First-principles data

| formula | symmetry | method | remark | alloy formation enthalpy from the I4̄2d parent compounds Zn₂OS and Mg₂OS [meV atom⁻¹] |
|---|---|---|---|---|
| monoclinic MgZn₃O₂S₂ | #5 | rMS-RPBEl | doubtful: it includes the strain energy of another functional's geometry | -4.852 |